First-principles data

Formula, Symmetry, Case, Method, Remark, Result
Na2Ga2GeO6, C2/m, "V on Ga's site, in the growth that favours it most", r2SCAN with HSE06 band edges, -, defect formation energy at the valence band maximum (q = +2) -3.67 eV; defect formation energy at the valence band maximum (q = +1) -2.22 eV; defect formation energy at the valence band maximum (q = 0) 0.41 eV; defect formation energy at the valence band maximum (q = -1) 5.07 eV
full-Heusler Cu2MnIn, -, "(100) surface, outermost layer MnIn, subsurface 2 Cu", DFT-r2SCAN, -, E_vac − EF 4.21 eV
Ti3Sn, Cmcm, "(110) surface, ending in TiSn over Ti", DFT-r2SCAN, -, "Ti magnetic moment (topmost sites, within atomic spheres) 1.33 μ_B"
PbSnTe2, R3m, Sn vacancy, r2SCAN+rVV10 with HSE06 band edges, -, (0/-1) defect level above the top of the valence band 0.01 eV; (0/-1) defect level below the bottom of the conduction band 0.52 eV; (-1/-2) defect level above the top of the valence band 0.02 eV; (-1/-2) defect level below the bottom of the conduction band 0.50 eV
orthorhombic antimony(III) selenide, Pnma, "point defect Er_Sb, site 4c at 0.03 0.25 0.24, in the growth that favours it most", r2SCAN+rVV10 with HSE06 band edges, "The perfect crystal gains by a distortion that a defect or a carrier set off in another calculation, so it is probably unstable at 0 K, and these numbers are for the undistorted form", formation energy with the Fermi level at midgap 1.06 eV
trigonal strontium zinc niobate, P-3m1, "(01-11) surface, outermost layer SrO (out of Sr3O3), subsurface ZnNb2O6, from the bulk band edges", DFT-r2SCAN, -, conduction band minimum below the vacuum level 1.45 eV
Y6RuO12, R-3, -, DFT-r2SCAN, -, magnetic moment 0.11 μ_B/atom
orthorhombic HgZn3Se4, Pmn21, "(010) surface, outermost layer HgZnSe, subsurface Se, from the bulk band edges", r2SCAN+rVV10, -, conduction band minimum below the vacuum level 4.68 eV
AgOCN, P21/m, "(10-1) surface, ending in O over C, from the bulk band edges", DFT-HSE06, -, ionisation energy 6.61 eV
GaSiAsS, P3m1, -, DFT-HSE06, -, calculated monolayer bandgap Eg 2.82 eV
CaMg2Bi2, P-3m1, Mg vacancy, DFT-HSE06, -, (0/-1) defect level above the top of the valence band 0.01 eV; (0/-1) defect level below the bottom of the conduction band 1.10 eV; (-1/-2) defect level above the top of the valence band 0.06 eV; (-1/-2) defect level below the bottom of the conduction band 1.06 eV
hcp cobalt metal, -, "(10-11) surface, outermost layer Co, subsurface Co", DFT-r2SCAN, -, "Co magnetic moment (topmost sites, within atomic spheres) 2.06 μ_B"
cubic yttrium(III) oxide, -, Si_Y–Si_Y pair, DFT-HSE06, the host may rearrange around Si_Y–Si_Y(+4), (+4/+3) defect level above the top of the valence band 0.37 eV; (+4/+3) defect level below the bottom of the conduction band 5.28 eV
triclinic Tl2GeSe3, P-1, "point defect Al_Ge, in the growth that favours it most", r2SCAN+rVV10 with HSE06 band edges, further charges may be stable, formation energy with the Fermi level at midgap 0.08 eV
orthorhombic Cs4Mg3H10, Cmce, point defect Li_i, r2SCAN with HSE06 band edges, further charges may be stable, N_unpaired (q = +1) 0.00; N_unpaired (q = 0) 1
rhombohedral Gd3ScO6, R-3, "(21-34) surface, outermost layer GdO, subsurface GdO and O, from the bulk band edges", DFT-HSE06, -, conduction band minimum below the vacuum level 0.10 eV
orthorhombic VSb2O5, Pnma, "(010) surface, outermost layer O, subsurface Sb", r2SCAN+U, -, "V magnetic moment (topmost sites, within atomic spheres) 0.69 μ_B"
orthorhombic strontium lutetium oxide, Pnma, point defect La_Sr, r2SCAN with HSE06 band edges, further charges may be stable, N_unpaired (q = +1) 0.00; N_unpaired (q = 0) 1
rhombohedral CuGePS, R3m, point defect Sb_Ge, r2SCAN with HSE06 band edges, -, N_unpaired (q = +1) 0.00; N_unpaired (q = 0) 1
theta-aluminium oxide, -, Ga_Al–Hf_Al pair, DFT-r2SCAN, -, "relative energy of the most stable configuration found at 4.31 Å separation (q = +1, closest pair set to zero) -0.02 eV"
orthorhombic NiGe, Pnma, dilute Zr solute, DFT-r2SCAN, it replaces Ge; with a chemical potential of -0.23 eV for the replaced atom, heat of solution with respect to the pure elemental solute -0.08 eV
orthorhombic Sr3WN4, Pmn21, point defect N_i, DD-RSH-CAM, -, (+1/0) defect level above the top of the valence band 1.37 eV; (+1/0) defect level below the bottom of the conduction band 2.45 eV; (0/-1) defect level above the top of the valence band 2.60 eV; (0/-1) defect level below the bottom of the conduction band 1.21 eV
rhombohedral yttrium cyanamide, R-3c, point defect Zr_Y, r2SCAN with HSE06 band edges, -, (+1/0) defect level above the top of the valence band 3.86 eV; (+1/0) defect level below the bottom of the conduction band 1.36 eV; (0/-1) defect level above the top of the valence band 4.15 eV; (0/-1) defect level below the bottom of the conduction band 1.08 eV; (-1/-2) defect level above the top of the valence band 4.71 eV; (-1/-2) defect level below the bottom of the conduction band 0.51 eV
rhombohedral magnesium carbodiimide, R-3m, "(11-20) surface, outermost layer MgCN2, subsurface MgCN2, from the bulk band edges", DFT-HSE06, -, ionisation energy 6.05 eV
monoclinic palladium diselenide, P21/c, "point defect Br_Se, in the growth that favours it most", r2SCAN+rVV10 with HSE06 band edges, further charges may be stable, formation energy with the Fermi level at midgap 1.57 eV
zinc-blende SiGe, F-43m, "vacancy of Ge next to a vacancy of Si, an ordered alloy", DFT-HSE06, v_Ge–v_Si can rearrange into a lower defect; v_Ge(-1) can rearrange into a lower defect, association energy for V_Ge[-1] + V_Si[-1] ⇌ (V_Ge-V_Si)[-2] (positive if bound) 1.79 eV
tetragonal Ag2GaAlS4, I-4, "(101) surface, outermost layer Ag, subsurface S, Ag, S and Al, from the bulk band edges", DFT-HSE06, -, ionisation energy 6.44 eV
rutile SnO2, P42/mnm, Nb on Sn's site next to Sb on Sn's site, DFT-r2SCAN, -, "relative energy of the most stable configuration found at 4.76 Å separation (q = +2, closest pair set to zero) -0.06 eV"
orthorhombic Ag2SnGeS4, Pmn21, "point defect Ge_Sn, in the growth that favours it most", r2SCAN with HSE06 band edges, -, defect formation energy at the valence band maximum (q = 0) 0.30 eV; defect formation energy at the valence band maximum (q = -1) 2.50 eV; defect formation energy at the valence band maximum (q = -2) 3.96 eV
orthorhombic CaSc2S4, Pnma, -, r2SCAN with HSE06 band edges, -, p-type pinning level above the valence band edge -0.04 eV; n-type doping limit (E_CBM − EF) -0.09 eV
BeSiSb2, I-42d, "(101) surface, ending in half a plane of Sb over Be", r2SCAN+rVV10, -, E_CBM − ESS (lowest unoccupied surface state) 0.26 eV; mean in-plane tensile surface stress 2.4 N/m
orthorhombic Si2(CN2)N2, Aea2, point defect Al_C, DD-RSH-CAM, -, zero-phonon line (ZPL) for electron capture at q = 0 4.32 eV; structural relaxation energy after a defect of charge 0 captures an electron 1.39 eV; average phonon energy for electron capture in charge state 0 78 meV; classical barrier for electron capture by multiphonon emission at a center of charge 0 1.55 eV; vertical emission energy for radiative electron capture by the 0 state 2.93 eV; FWHM at 300 K of the luminescence from electron capture by a centre of charge 0 0.81 eV